Calculated properties

HSE06 hybrid DFT predicts that monoclinic ordered Hf₀.₂₅Ti₀.₇₅O₂ (C2/m) has a calculated minimum direct band gap of 3.412 eV.